Computed values

Al$_{8}$Cu$_{2}$Ni$_{5}$Ir [No. 65], +2% biaxial strain parallel to (001) / r2SCAN / V/N: 12.6 Å^3/atom
GeSi3O8 [Cmmm] / rev-vdW-DF2 / V/N: 8.4 Å^3/atom
MgGeO$_{2}$ [No. 12], under 3 GPa / LDA / V/N: 11.2 Å^3/atom
Sn$_{2}$ZnCa [No. 123] / PET-OMat-S (machine-learned potential) / V/N: 24.7 Å^3/atom